Calculated properties

* HfNb6MoN8 (Pmm2), substitutional vanadium impurity at the Nb site (site 3 of 6), 1 of 12 replaced: SevenNet-0 (machine-learned potential) substitution energy E_sub 0.72 eV
* La2MnAu3Ge4 (P-4m2), neutral Ge antisite on the Au site (4-fold site), 30-atom host supercell, chemical potentials taken from the elemental phases: SevenNet-l3i5 (machine-learned potential) E_form 1.01 eV
* Nb2WTiO8(010) surface (Cmmm), thickness t = 10.3 Å: PBEsol WF 4.14 eV
* Co3NiCu3(010) surface (Imm2), thickness t = 7.0 Å: PBEsol mean nearest-neighbor separation 2.407 Å, slab thickness between the outermost nuclei 5.293 Å, closest atom–atom distance 2.318 Å